Computed values

RPBE + a Boltzmann size-effect model run on L12 Al3Sc [Pm-3m], averaged over orientations, single crystal with fully diffuse surfaces (remark: not checked against measurements; its bulk resistivity comes from a calculation that missed its lab check) finished: ρ(295 K) of a square wire, w = h = 5 nm = 33.1 μΩ-cm, ρ(295 K) of a square wire, w = h = 10 nm = 20.2 μΩ-cm, ρ(295 K) of a square wire, w = h = 20 nm = 13.6 μΩ-cm, ρ(295 K) of a square wire, w = h = 50 nm = 9.64 μΩ-cm
ωB97M-V/C-PCM//B3LYP-D4 run on the aqueous cleavage of the Si-H bond of SiH2(GeH3)-H (a cluster model of SiGe) by HF, 3 further explicit waters, etchant at 1 mol/L, associative path (remark: this method missed its lab check) finished: Gibbs free energy barrier at 25 °C (largest rise from the reactants or any preceding minimum) = 94.1 kJ/mol, base-10 logarithm of the per-bond Eyring rate in s⁻¹ at 25 °C and an etchant concentration of 1 mol L⁻¹ = -3.7
rev-vdW-DF2 run on adsorbed SiH3CH2CHCH2 on Ni–Si-terminated NiSi(010) (lattice constants ordered b < a < c) finished: shortest C–Si bond length between adsorbate and surface = 1.94 Å, shortest Si–Ni bond length between adsorbate and surface = 2.29 Å, shortest bond between an Si atom of the adsorbate and an Si atom of the surface = 2.84 Å, shortest H–Ni bond length between adsorbate and surface = 1.58 Å, longest carbon-carbon bond length in the adsorbate = 1.55 Å, internal C-Si bond length of the adsorbate = 1.90 Å
ωB97M-V/SMD//B3LYP-D4 run on peracetic acid-mediated oxidation of the Ge–H bond of GeH(SiH3)F-H (a molecular model of SiGe) in water, 3 extra explicit H2O, [etchant] = 1 M, multistep oxidation pathway (remark: this method missed its lab check) finished: reactant complex (RC) electronic energy relative to infinitely separated reactants = -33.4 kJ/mol, ΔE_elec of the intermediate (adduct) vs. separated reactants = -38.7 kJ/mol, electronic energy of the product complex relative to the isolated reactants = -426.2 kJ/mol
scalar-relativistic r2SCAN run on an isolated pair of neutral Co and Br atoms, lowest electronic state found, classical scattering by the repulsive part of the potential, by centre-of-mass energy (remark: not checked against measurements) finished: diffusion cross section at 100 eV = 3.66 Å², diffusion cross section at 300 eV = 2.33 Å², diffusion cross section at 1000 eV = 1.28 Å², diffusion cross section at 3000 eV = 0.647 Å²
LAK with a full core hole on r2SCAN geometries run on amorphous In-Ga-Zn oxide (In:Ga:Zn = 1:1:2), O atom (neighbours Ga at 1.89 Å (which has 4 O), Zn at 1.99 Å (4 O), In at 2.07 Å (5 O), Zn at 2.29 Å (5 O)), defect-free, quenched sample 1, 1 eV broadening, energy scale calibrated to ZnO's measured peak (remark: not checked against measurements; a learned potential made the glass) finished: X-ray absorption cross-section σ at O K-edge peak 1 of 4 = 0.65 Mb, O K-edge absorption cross section at the 2nd of 4 peaks = 0.88 Mb, σ_peak (O K-edge XAS, peak 3 of 4) = 1.07 Mb, σ_peak (O K-edge, peak 4 of 4) = 0.35 Mb
r2SCAN+rVV10 run on non-crystalline HfO2, one Ne atom, at one supercell's bottleneck, ringed by 4 Hf and 4 O atoms and centred 1.37 Å from the nearest atom of the empty host, with a closest Ne–O contact of 2.12 Å (remark: a learned potential made the glass; bonds of the glass change) finished: length of the diffusive jump over the energy barrier = 4.5 Å, largest net host-atom displacement for the hop across the barrier = 0.3 Å, ΔE‡ for that one hop from the shallower to the deeper site (coarser settings) = 2.14 eV, diffusion barrier of that individual hop from its more stable site, with coarser settings = 3.02 eV
ωB97M(2)//PBE0-D3(BJ) run on gas-phase reaction BMe2(NHEt) → BHMe2 + HN=CHMe (remark: not checked against measurements) finished: molar enthalpy of reaction, Δ_rH_m, at 298 K = 227.1 kJ/mol